Compound & Space group & Functional & Formation enthalpy [eV atom⁻¹] \\
\hline
Zr3Ni4 & I4/mmm & r2SCAN meta-GGA & -0.27 \\